1. 3-layer WS$_{2}$ slab with the stacking sequence AbA BcB CaC, stacking order: bottom → top, anions: uppercase, doping: symmetric dual gate, carrier temperature: 300 K, geometry: fixed: r²SCAN+rVV10 (remark: not checked against measurements) proportion of carriers residing in layer 1 from the bottom for a total sheet hole density of 3×10¹³ cm⁻² 0.21, proportion of carriers residing in layer 2 from the bottom for a total sheet hole density of 3×10¹³ cm⁻² 0.49, proportion of carriers residing in layer 3 from the bottom for a total sheet hole density of 3×10¹³ cm⁻² 0.30, proportion of carriers residing in layer 1 from the bottom for a total sheet hole density of 1×10¹³ cm⁻² 0.18, proportion of carriers residing in layer 2 from the bottom for a total sheet hole density of 1×10¹³ cm⁻² 0.54, proportion of carriers residing in layer 3 from the bottom for a total sheet hole density of 1×10¹³ cm⁻² 0.28
2. HCHO* dissociation to HCO* + H* at the (111) surface of molybdenum: RPBE//rev-vdW-DF2 reaction barrier measured from the adsorbed reactant 0.57 eV, transition-state energy referenced to the vapour-phase reactant -0.92 eV
3. PF$_{2}$* on Ir(111): rev-vdW-DF2 (remark: this method missed its lab check) formation energy taking HF(g), PH$_{3}$(g) and H$_{2}$(g) as reference states -3.02 eV
4. dissociative attachment process e + HfOBr → Br⁻ + HfO in the gas phase: ωB97M-V//ωB97X-D3(BJ) (remark: not checked against measurements) thermochemical threshold E$_{th}$(0 K) 0.20 eV
5. diamond cubic Si [Fd-3m], Re on Si's site, net spin 1 μB at charge 0 and 0 μB at charge -1: DD-r²SCAN (remark: from an extrapolated curve; such barriers missed their lab check, and real ones can be far lower) classical hole-capture energy barrier from the crossing of the configuration-coordinate curves, initial charge -1 0.81 eV
6. formation of Al(CH$_{3}$)$_{2}$* and H* from AlH(CH$_{3}$)$_{2}$* on the Al/Ni-terminated NiAl(110) slab with Al preadsorbed at an areal density of 12.8 nm⁻², simulation cell of 0.94 nm² in the surface plane: harmonic transition-state theory on rev-vdW-DF2 (remark: this method missed its lab check on clean surfaces' barriers; the surface itself rearranges) log10 k$_{f}$(200 °C) in s⁻¹ 11.1, log10 k$_{f}$(300 °C) in s⁻¹ 11.5, log10 k$_{f}$(400 °C) in s⁻¹ 11.8, log10 of the reactive sticking coefficient at 300 °C 0.0
7. Si$_{0.5}$Ge$_{0.5}$(100) with each Si–Ge dimer capped by OH at Si and H at Ge, alternating sides along the row, etch step (*Ge)(*GeH)(*Si)Si(OH) + HCl(g) → (*Ge)(*GeH)SiCl(OH) + *SiH (HCl breaking the Si-Si back bond), initial d(Si–O) = 1.66 Å, d(Si–Si) = 2.36 Å, d(Si–Ge) = 2.40 and 2.47 Å at the reacting Si, 2.36 Å bond cleaved, 1.22 nm² supercell: HSE06-D3(BJ)//r²SCAN+rVV10 with a ωB97M-V cluster correction (remark: r2SCAN+rVV10 missed its lab check on barriers; a lower path may exist; one random arrangement of the alloy) forward barrier from the adsorbed state 1.66 eV, energy of the transition state with respect to the infinitely separated reactants 1.19 eV, reverse barrier 1.86 eV
8. gas-phase dissociative ionization e⁻ + MnMe(CO)2 → Mn(CO)2 + CH3⁺ + 2 e⁻: ωB97M-V//ωB97X-D3(BJ) (remark: not checked against measurements) thermochemical threshold E$_{th}$(0 K) 12.19 eV
9. uncovered (111) face of CoSi$_{2}$ with a terminal silicon–cobalt–silicon trilayer, O atom (bonded to C and Al, and to Si of the surface) of intact adsorbed AlMe2(OiPr), surface concentration Γ = 0.91 nm⁻²: PBEsol ΔSCF on r²SCAN+rVV10 geometries (remark: its lab check passed, but had no case like this; at best metastable, as a reacted form is lower) O 1s BE (vs. E$_{F}$, one-point calibration to experiment) 532.14 eV
10. AlEt2Cl adsorbed on bare Cu(111), coverage 1.14 per nm², intact: vdW-DF2 shortest interfacial Cl-Cu bond, adsorbate Cl to substrate Cu 2.65 Å
11. SiF$_{3}$CH$_{3}$* on tetragonal MoSi$_{2}$(110) (Mo/Si termination): r²SCAN+rVV10//rev-vdW-DF2 (remark: the same calculation in rev-vdW-DF2 missed its lab check on binding energies) ΔG$_{ads}$ (harmonic approximation, 200 °C, 10 Pa) 0.66 eV, ΔG$_{ads}$ (harmonic approximation, 300 °C, 10 Pa) 0.89 eV, ΔG$_{ads}$ (harmonic approximation, 400 °C, 10 Pa) 1.11 eV
12. GeO$_{2}$ (amorphous), reaction Ge-O + H2 → Ge-H + H-O of one molecule with one Ge-O bond, a single typical 1.74 Å bond between the attacked Ge (bound to 4 O) and the leaving O (bound to 2 Ge, bond angle 126°): rev-vdW-DF2 on r²SCAN+rVV10 geometries (remark: barely checked against measurements; a learned potential made the glass; probably about 0.2 eV too low, to judge by coupled cluster on molecules; reducing the cations instead may be far more favourable) energy of the activated complex relative to the free gas and the bare glass 2.02 eV, energy barrier relative to the most stable pre-reaction complex at the bond 2.08 eV
13. Si2N2O [Cmc21], C on N's site next to C on N's site, charge +2, C1 symmetry, local vibrational mode: the 2nd highest of 2, mainly a stretch of Si-C, in a phonon gap: r²SCAN (remark: the structure may be metastable in r2SCAN; may lie within the host's longitudinal optical band) proportion of the vibrational mode's kinetic energy carried by one atom of the defect's carbon pair 0.66, mode KE fraction on one Si (1.88 Å from defect C) 0.17, mode KE fraction on one Si (1.75 Å from defect C) 0.04
14. a-Si$_{3}$N$_{4}$ surface bearing 4.3 NH$_{2}$ groups and 4.3 NH groups per nm², reaction N-H* + Si2Cl6 → N-Si(SiCl3)Cl2* + HCl, lateral cell area: 1.16 nm²: HSE06-D3(BJ)//r²SCAN+rVV10 (remark: r2SCAN+rVV10 missed its lab check on barriers; its edge-sharing tetrahedra may be unusually reactive; one patch of a glass that a learned potential made; the slab has a lower form) energy of the transition state with respect to the separated reactants -0.79 eV
15. adsorbed H$_{2}$S on clean Pnma NiSi(010), with b the shortest cell edge, associative (non-dissociative) adsorption at 0.89 nm⁻²: r²SCAN+rVV10 (remark: the thin slab distorts; the surface is metastable, as it has a lower form; at best metastable, as a reacted form is lower in r2SCAN+rVV10; a bond of the surface opens) slab deformation energy 0.47 eV, energy cost of distorting the adsorbate from its free geometry to its adsorbed geometry 0.01 eV, interaction energy (E$_{int}$) of the distorted fragments, adsorbate and surface -1.60 eV, dispersion component of the adsorption energy from the nonlocal correlation functional -0.18 eV, ΔZPE of adsorption 0.10 eV, ω$_{max}$ of the adsorbate (harmonic) 2541 cm^-1
16. CH$_{3}$-terminated α-cristobalite SiO$_{2}$(101) (4.9 Si-CH$_{3}$/nm²), surface O atom (bonded to 2 Si; 2.8 Å below the surface's top heavy atom; one of 8 alike): r²SCAN ΔSCF on r²SCAN+rVV10 geometries (remark: its lab check passed, but had no case like this) O 1s core ionization energy (vacuum-level reference, calibrated using one measured peak) 536.84 eV
17. zircon-type HfSiO$_{4}$, N atom occupying an O lattice site, charge 0, spin 1/2, about Cs symmetry, nucleus: O with 1 Si at 1.63 Å and 2 Hf at 2.11 to 2.26 Å, 3.04 Å from the atom with the most spin, mean of 2 alike: HSE06 isotropic hyperfine parameter a for ¹⁷O -1.87 MHz, anisotropic ¹⁷O hyperfine coupling constant b (A∥ = a + 2b) -1.57 MHz, nuclear quadrupole coupling constant of ¹⁷O -2.76 MHz, asymmetry parameter η 0.84, net unpaired spin inside the atomic Voronoi polyhedron 0.009 electrons, spin-up minus spin-down p occupation in the atom's PAW sphere 0.007 electrons
18. gas-phase dissociation FeCpEt(CO) → FeCpEt + CO: r²SCAN-D4//ωB97X-D3(BJ) (remark: not checked against measurements; a ground state's spin is unsure) bond cleavage energy at 0 K 1.76 eV
19. gas-phase reaction La(triaz)3 → La(triaz)2 + triaz, triaz: 1,3-diisopropyltriazenido: PBE0-D3(BJ) (remark: not checked against measurements; the functionals disagree widely) bond dissociation enthalpy at 298 K 422.0 kJ/mol, ΔS(298 K, 1 bar) for the reaction 221 J/(mol K)
20. Ru, vacancy-mediated Ge diffusion on the Ru sublattice, path: the lowest for long-range travel: GGA-PBEsol migration barrier E$_{m}$ 2.13 eV
21. non-crystalline Al$_{2}$O$_{3}$ with 7.2 surface OH groups per square nanometer, reaction [CH3O3S]* + MoO2Cl2 → Cl* + [CH3O3S]MoO2Cl at a full inhibitor layer of methanesulfonic acid (bound by MeSO3H + OH* → CH3SO3* + H2O; 3.6 per nm²), 1.11 nm² supercell, gas pressure 10 Pa: transition-state theory on optB88-vdW//r²SCAN+rVV10 (remark: not checked against measurements; from a constrained structure, not a true saddle; one patch of a glass that a learned potential made; the slab has a lower form; the true top may be higher; with estimated vibrations) lg(r$_{net}$ / s⁻¹) per site, competing pathways excluded, T = 250 °C -4.3, lg(r$_{net}$ / s⁻¹) per site, competing pathways excluded, T = 400 °C -2.3, lg(r$_{net}$ / s⁻¹) per site, competing pathways excluded, T = 550 °C -1.3
22. HfCl$_{4}$ on C(100)-(2×1):H with one H per dimer carbon, associative (non-dissociative) adsorption at 0.99 nm⁻²: HSE06-D3//r²SCAN+rVV10 (remark: not checked against measurements) E$_{slab}$+ads − E$_{slab}$ − E$_{ads}$,free -0.49 eV
23. 4H-SiC [P63mc], Cl on C's site, 4H polytype, hexagonal (h) C site, charge +3, no free-carrier scattering, 1e20 defects/cm³, averaged over directions: HSE06 (partly with r²SCAN force constants) + T-matrix and Boltzmann transport (remark: the same calculation in r2SCAN missed its lab check on dopants that give free carriers; the defect's scattering is probably a little low; from a small supercell, whose images affect the defect strongly) lattice thermal conductivity (T = 300 K, boundary mean free path Λ$_{b}$ = 20 nm) 24.5 W/mK, lattice thermal conductivity (T = 300 K, boundary mean free path Λ$_{b}$ = 100 nm) 51.9 W/mK, lattice thermal conductivity (T = 300 K, boundary mean free path Λ$_{b}$ = 1000 nm) 106 W/mK
24. a-InGaZnO$_{4}$, O atom (bonded to 1 In and 2 Ga; 2.66 Å from the defect) at an O vacancy holding two H (charge +2; as one H on metal and a hydroxyl; the missing O was bonded to 1 In, 1 Ga and 1 Zn; nearest metals Zn at 1.9 Å, Ga at 2.0 Å, In at 2.5 Å, Ga at 2.7 Å and Ga at 3.1 Å): LAK on r²SCAN geometries (remark: such values missed their lab check; a learned potential made the glass) ¹⁷O quadrupole coupling constant (C_Q) 4.51 MHz